First-principles data

DFT-r2SCAN run on TiMo (Cmmm, #65), neutral Ti vacancy, 32-atom simulation cell, Mo-rich chemical potentials (remark: doubtful: it includes the strain energy of another functional's geometry) finished: ΔE_f = 2.2 eV
PET-OMat-S (machine-learned potential) run on HfNbCN (R3m, #160), neutral Hf vacancy, relative to the pure elements, supercell of 28 atoms finished: ΔE_f = 4.1 eV
PET-MAD-S 1.6 (machine-learned potential) run on SnSi₄Ge₅ (I-4m2, #119), neutral interstitial F, relative to the pure elements, supercell of 30 atoms finished: ΔE_f = -2.0 eV
PET-OMat-S (machine-learned potential) run on ScGaAlN3 (P3m1), neutral N interstitial, 36-atom cell, from the pure elements finished: ΔE_f = 2.5 eV